Q: What does r²SCAN+D4 give for hexagonal ordered InSe0.5S0.5 (P-6m2, No. 187)?
A: The harmonic mean of the directional hole effective masses is 0.294 m0.

Task: estimate the HSE06 hybrid DFT result for orthorhombic Nb2TiTa5 (Imm2, No. 44).
Answer: calculated electronic band gap 0.00 eV

Q: What does r2SCAN meta-GGA give for WAl3 (I4/mmm) (remark: without LO-TO splitting)?
A: The highest phonon wavenumber at q = 0 (without LO–TO splitting) is 384 cm-1.

Task: estimate the DFT (PBEsol) result for cubic ZrRuMnAl (F-43m, No. 216) (+1.6% uniaxial strain along [001], other dimensions held).
Answer: net spin moment 0.50 μ_B/atom

Q: What does MACE-MPA-0 (machine-learned potential) give for LaPO4 (I41/a)?
A: The lowest zone-centre optic mode frequency (negative when imaginary) is 97.71 cm-1.

Q: What does DFT (PBEsol) give for orthorhombic ordered In0.5Ga0.5P (Cmmm, No. 65)?
A: The formation energy per atom is 0.22 eV/atom.

Task: estimate the PET-OMat-S (machine-learned potential) result for Zr2PdNiCu2In2 (P-4m2).
Answer: bulk modulus K 126 GPa

Task: estimate the r2SCAN meta-GGA result for tetragonal Hf4Ni4TlInSb2 (I-4, No. 82) (on the lattice of Hf4Pt4TlInSb2).
Answer: harmonic mean of the directional hole effective masses 0.486 m0

Task: estimate the r2SCAN meta-GGA result for orthorhombic Ti2PtAl3 (Cmmm, No. 65).
Answer: V/N 15.3 A^3/atom

Task: estimate the HSE06 hybrid DFT result for MoSn2Se3Te3 (P3m1).
Answer: calculated electronic band gap 0.00 eV

Experimentally, CdS (P63mc) has an electron mass of 0.2 m_e (0 K).
Task: estimate the r2SCAN meta-GGA result for trigonal cadmium sulfide (P3m1, No. 156).
Answer: electron band mass 0.16 m0

Task: estimate the AM05 result for cubic SrCaFeGeO6 (F-43m, No. 216) (on the lattice of SrCaFeSnO6).
Answer: density of electronic states g(E) within roughly 0.2 eV on either side of the Fermi level 0.201 states/eV per atom, spin polarization P close to the Fermi level 75.33 % and maximum local spin moment 3.268 μ_B

Task: estimate the WC result for cubic CrFe3 (Pm-3n, No. 223) (remark: doubtful).
Answer: net spin moment 1.34 μ_B/atom

Task: estimate the vdW-DF-C09 result for Bi2GeN2O2 (P-3m1).
Answer: calculated electronic band gap 0.85 eV

Task: estimate the DFT-LDA result for tetragonal Pb2Cr3As2O2 (I-4m2, No. 119) (-1% biaxial strain in the (001) plane).
Answer: net spin moment 0.38 μ_B/atom

Task: estimate the PBE0 result for tetragonal LaCrCl2F4 (I4/mmm, No. 139) (spins ferromagnetic).
Answer: maximum local spin moment 2.578 μ_B

Q: What does LDA+SOC give for cubic NpAl3 (Pm-3m, No. 221) (+3% uniaxial strain along [110]) (remark: not the ground state)?
A: The net spin moment is 0.80 μ_B/atom.

Experimentally, HgSe (F-43m) has a band gap of 0.0 eV (zero-gap material).
Q: What does evGW@r²SCAN give for cinnabar-type mercury selenide (P3_221, No. 154)?
A: The calculated smallest direct gap is 1.762 eV and the median photon energy of the optical transitions is 4.524 eV.

Task: estimate the r2SCAN meta-GGA result for monoclinic In3Sn4 (C2/m, No. 12) (on the lattice of Au3Sn4).
Answer: density of electronic states g(E) within roughly 0.2 eV on either side of the Fermi level 0.411 states/eV per atom

Q: What does r2SCAN meta-GGA give for Ga3AlPAs3 (P3m1)?
A: The bulk modulus K is 77 GPa.

Task: estimate the r2SCAN meta-GGA result for triclinic TlIBr6 (P-1, No. 2) (on the lattice of KIBr6).
Answer: mean distance to the closest neighbouring atom 2.702 Å and mean bond length between the Tl site and its 6 nearest neighbours 3.489 Å

Q: What does GLLB-SC give for CS2 (P42/mnm)?
A: The electron band mass is 1.79 m0.

Task: estimate the HSE06+D3 result for monoclinic ordered Hf0.75Zr0.25S2 (C2/m, No. 12).
Answer: E − E(R-3m ordering) 0.010 meV/atom

Task: estimate the DFT (PBEsol) result for orthorhombic ReTiSe4 (Cmmm, No. 65).
Answer: density of electronic states g(E) within roughly 0.2 eV on either side of the Fermi level 0.741 states/eV per atom

Task: estimate the DFT (PBEsol) result for orthorhombic TaTiNb5Pd (Immm, No. 71) (+2.4% uniaxial strain along [100]).
Answer: V/N 16.9 A^3/atom

Task: estimate the DFT (PBEsol) result for ZrGeO4 (P-4m2).
Answer: formation energy per atom -2.42 eV/atom

Q: What does GFN1-xTB (tight binding) give for orthorhombic GeSi5 (C222, No. 21) (remark: doubtful: the gap is so narrow that the bands may be inverted)?
A: The harmonic mean of the directional hole effective masses is 0.290 m0.

Q: What does SCAN give for rhombohedral Na3LaCl6 (R3, No. 146) (remark: doubtful)?
A: The harmonic mean of the directional hole effective masses is 4.854 m0.

Q: What does DFT (PBEsol) give for orthorhombic Cu2Al (Immm, No. 71) (remark: doubtful)?
A: The ρ is 6.952 g/cm3.

Q: What does DFT (PBEsol) give for monoclinic In6AlAs2Bi5 (Cm, No. 8)?
A: The density of electronic states g(E) within roughly 0.4 eV on either side of the Fermi level is 0.096 states/eV per atom.

Task: estimate the DFT (PBEsol) result for monoclinic CdMnTe2 (Cm, No. 8) (+2% biaxial strain in the (001) plane, other dimensions held) (remark: doubtful).
Answer: harmonic mean of the directional hole effective masses 0.355 m0

Task: estimate the r2SCAN meta-GGA result for Ag2CdPbO4 (P2/m).
Answer: V/N 14.1 A^3/atom